Simulation summary

| formula | symmetry | system | theory | site spin magnetisation (Voronoi-cell integration) [electrons] |
|---|---|---|---|---|
| Si | - | Hᵢ-Au_Si pair, charge -1, spin 1/2, about C1 symmetry, nucleus: Si with 3 Si at 2.32 to 2.35 Å, 1 Au at 2.45 Å and 1 H at 2.62 Å, with the most spin | r2SCAN on HSE06 geometries | 0.205 |
| 4H-SiC | P6₃mc, #186 | V_C-Al_Si pair, 4H polytype, charge 0, spin 1/2, on the hexagonal site of C and the quasi-cubic site of Si, about Cs symmetry, nucleus: Si with 3 C at 1.87 to 1.90 Å, 3.22 Å from the atom with the most spin, mean of 2 alike | DD-PBE0 on HSE06 geometries | 0.099 |
| baddeleyite-type HfO₂ | - | Hfᵢ center, charge +1, spin 1/2, about C1 symmetry, nucleus: Hf with 7 O at 2.11 to 2.47 Å and 2 Hf at 2.56 to 2.72 Å, part of the defect and with the most spin | DD-PBE0 on HSE06 geometries | 0.344 |